Simulation summary

At the DFT-r2SCAN level, Al5Co2Ti (I4/mmm) shows an average DOS within approximately ±0.4 eV of the Fermi level of 0.431 states/eV per atom.
At the DFT (LDA) level, a sodium-on-strontium substitution in ordered Sr0.5Ca0.5Ga2 (F-43m) (dopant: Na, 25%) shows an average DOS within approximately ±0.4 eV of the Fermi level of 0.453 states/eV per atom.
At the DFT (LDA) level, a neutral Mo vacancy (12-fold site) in WMo (R3) (32-atom cell) shows an average DOS within approximately ±0.4 eV of the Fermi level of 0.621 states/eV per atom.
According to DFT-HSE06, a neutral nitrogen vacancy in ordered Sc3.5Ga1.5N (Cmmm) (simulation box of 24 atoms) has an average DOS within approximately ±0.4 eV of the Fermi level of 0.477 states/eV per atom.
At the HSEsol level, Ti6C2O (P42/mnm) shows an average DOS within approximately ±0.4 eV of the Fermi level of 0.380 states/eV per atom.
According to DFT-r2SCAN, a vanadium-on-tantalum substitution (next to 12 Co) in Co8RhTa3 (P2/m) (sublattice concentration 1/6) has an average DOS within approximately ±0.4 eV of the Fermi level of 0.807 states/eV per atom.
According to DFT-HSE06, InCu2Pd3 (Cmmm) has an average DOS within approximately ±0.4 eV of the Fermi level of 0.213 states/eV per atom.
According to MS0, Mg substituting for Bi in La2BiO2 (I4/mmm) (20% Mg) has an average DOS within approximately ±0.4 eV of the Fermi level of 0.211 states/eV per atom.
At the DFT-r2SCAN level, RuWGe2 (Fm-3m) shows an average DOS within approximately ±0.4 eV of the Fermi level of 1.052 states/eV per atom.
At the optB86b-vdW level, RhYMg (P31m) shows an average DOS within approximately ±0.4 eV of the Fermi level of 0.555 states/eV per atom.
At the DFT-PBEsol level, a neutral Sr-on-In antisite (site 1 of 3) in Sr2Ag3In4Sn (P-4m2) (30-atom cell) shows an average DOS within approximately ±0.4 eV of the Fermi level of 0.429 states/eV per atom.
According to DFT-PBEsol, a neutral Ag vacancy (next to 6 Ag and 6 Al) in Ag5Al4 (I4/mmm) (27-atom cell) has an average DOS within approximately ±0.4 eV of the Fermi level of 0.346 states/eV per atom.